crystal	symmetry	system	method	remark	result
YScZr$_{6}$Cu$_{4}$	I4mm	-	HSE06	-	electronic density of states near the Fermi level (within about 0.4 eV) 0.683 states/eV per atom
BaPdGa	P2$_{1}$/c	on the lattice of CaPdGa	HISS	-	electronic density of states near the Fermi level (within about 0.4 eV) 0.405 states/eV per atom
Sr2Bi2S7	Imma	at 8 GPa	HLE17	doubtful	electronic density of states near the Fermi level (within about 0.4 eV) 0.267 states/eV per atom
Zr$_{2}$OsCo	R$\bar{3}$m	+3% biaxial strain in the (110) plane, other dimensions held	HSE06	not the ground state	electronic density of states near the Fermi level (within about 0.4 eV) 0.421 states/eV per atom; maximum local spin moment 1.925 Bohr magnetons; strain energy E$_{s}$ 36.16 meV per atom; mean biaxial stress (tension positive) 10.38 GPa
Sn$_{3}$Ti$_{2}$Se$_{7}$Te$_{3}$	P3m1	-	rSCAN	-	electronic density of states near the Fermi level (within about 0.4 eV) 0.342 states/eV per atom
HfMo3V2N6	P3m1	-	optB88-vdW	-	electronic density of states near the Fermi level (within about 0.4 eV) 0.450 states/eV per atom
Au9InSn2	P-6m2	-1.5% biaxial strain in the (0001) plane	GGA-PBEsol	-	electronic density of states near the Fermi level (within about 0.4 eV) 0.316 states/eV per atom; mean biaxial stress (tension positive) 0.192 GPa
Hf$_{2}$ZrWNi$_{2}$Si$_{6}$	Cm	-	r²SCAN	doubtful: the average over energy may be far from the value at the Fermi level itself, and can even change the other way	electronic density of states near the Fermi level (within about 0.4 eV) 0.517 states/eV per atom
Ta$_{6}$V$_{6}$PdPt$_{3}$	R3	-	r²SCAN	-	electronic density of states near the Fermi level (within about 0.4 eV) 1.092 states/eV per atom
MgAg$_{2}$TeSe$_{4}$	Imma	+1% biaxial strain in the (010) plane	GGA-PBEsol	doubtful: the k-mesh, or the interpolation on it, may be too coarse	electronic density of states near the Fermi level (within about 0.4 eV) 0.341 states/eV per atom
Hf2ZrSn2Te10	P-3m1	-	r²SCAN	-	electronic density of states near the Fermi level (within about 0.4 eV) 0.267 states/eV per atom
Ni2AuCuSn4	P-31m	-	r²SCAN	-	electronic density of states near the Fermi level (within about 0.4 eV) 0.415 states/eV per atom; energy difference ΔE with respect to the P$\bar{3}$m1 ordered configuration 8.946 meV per atom
La$_{4}$Zn$_{3}$	R$\bar{3}$	-	SOGGA	-	electronic density of states near the Fermi level (within about 0.4 eV) 1.081 states/eV per atom
Ga$_{2}$B$_{5}$N$_{6}$P	R3m	-	optPBE-vdW	-	electronic density of states near the Fermi level (within about 0.4 eV) 0.034 states/eV per atom
CrTa$_{4}$VB$_{6}$	P2/m	-	r²SCAN	-	electronic density of states near the Fermi level (within about 0.4 eV) 0.281 states/eV per atom; polycrystalline shear modulus in the Voigt-Reuss-Hill approximation 164.9 GPa; Hill Young's modulus E$_{H}$ 407.7 GPa; Poisson's ratio from the Hill-averaged bulk and shear moduli 0.236; longitudinal wave velocity of the polycrystalline aggregate 6.562 km/s; transverse elastic wave velocity in the polycrystal 3.858 km/s
NbW$_{3}$S$_{3}$Se$_{5}$	P3m1	-	r2SCAN+rVV10	-	electronic density of states near the Fermi level (within about 0.4 eV) 0.215 states/eV per atom
AgAuCu$_{4}$	C2/m	-1.5% uniaxial strain along [010]	optB86b-vdW	-	electronic density of states near the Fermi level (within about 0.4 eV) 0.280 states/eV per atom
SnF2O3S2	P3121	-	LDA	-	electronic density of states near the Fermi level (within about 0.4 eV) 0.109 states/eV per atom
Ag9Cu3Sn4	Pm	-4.5% biaxial strain in the (010) plane, other dimensions held	r²SCAN	-	electronic density of states near the Fermi level (within about 0.4 eV) 0.223 states/eV per atom; mean biaxial stress (tension positive) -12.74 GPa
Co$_{2}$PdPtMn$_{8}$	C2/m	-	HSE06	doubtful: the cell isn't fully relaxed	electronic density of states near the Fermi level (within about 0.4 eV) 0.409 states/eV per atom; electron spin polarization in an energy window around E$_{F}$ -39.88 %; maximum local spin moment 4.314 Bohr magnetons
CuGeSiP$_{3}$	Cm	Cm order with 57% unlike pairs	GGA-PBEsol	-	electronic density of states near the Fermi level (within about 0.4 eV) 0.209 states/eV per atom; total energy with respect to the Cm configuration with 71% unlike-atom pairs 42.73 meV per atom
FeSi$_{5}$	I4/mcm	-2% biaxial strain in the (001) plane	MS-PBEl	-	electronic density of states near the Fermi level (within about 0.4 eV) 0.475 states/eV per atom; strain energy E$_{s}$ 11.34 meV per atom; mean biaxial stress (tension positive) -7.118 GPa
TaSn$_{2}$PtS$_{8}$	P2/m	+1% biaxial strain in the (001) plane, other dimensions held	LDA	doubtful: the average over energy may be far from the value at the Fermi level itself, and can even change the other way	electronic density of states near the Fermi level (within about 0.4 eV) 0.237 states/eV per atom
Pt7Ni3	C2/m	spins alternating (010) planes	GGA-PBEsol	-	electronic density of states near the Fermi level (within about 0.4 eV) 1.611 states/eV per atom; maximum local spin moment 0.552 Bohr magnetons; ΔE relative to the ferromagnetic (FM) start 13.12 meV per Ni atom
Al3B3N3P2As	P1	-	GGA-PBEsol	-	electronic density of states near the Fermi level (within about 0.4 eV) 0.085 states/eV per atom
AuSnSb	P2$_{1}$3	+1% biaxial strain in the (001) plane	GGA-PBEsol	-	electronic density of states near the Fermi level (within about 0.4 eV) 0.426 states/eV per atom; strain energy E$_{s}$ 2.281 meV per atom; mean biaxial stress (tension positive) 1.448 GPa
HfTi$_{4}$S$_{10}$	P$\bar{3}$m1	-3% biaxial strain in the (0001) plane	rev-vdW-DF2	-	electronic density of states near the Fermi level (within about 0.4 eV) 0.228 states/eV per atom; strain energy E$_{s}$ 18.17 meV per atom; mean biaxial stress (tension positive) -5.186 GPa
Bi$_{3}$RuFe$_{2}$O$_{9}$	P$\bar{3}$m1	-	r²SCAN	-	electronic density of states near the Fermi level (within about 0.4 eV) 0.272 states/eV per atom; electron spin polarization in an energy window around E$_{F}$ -80.29 %; maximum local spin moment 3.803 Bohr magnetons
Al$_{2}$Ni	Pnma	-	r²SCAN	-	electronic density of states near the Fermi level (within about 0.4 eV) 0.232 states/eV per atom
GeSi5C5Sn	Pmm2	-	optB88-vdW	-	electronic density of states near the Fermi level (within about 0.4 eV) 0.121 states/eV per atom
Hf$_{2}$Sn$_{3}$Se$_{10}$	C2/m	+1.5% biaxial strain in the (001) plane	vdW-DF2	-	electronic density of states near the Fermi level (within about 0.4 eV) 0.272 states/eV per atom
Sn$_{13}$C	I$\bar{4}$m2	-	r²SCAN	-	electronic density of states near the Fermi level (within about 0.4 eV) 0.181 states/eV per atom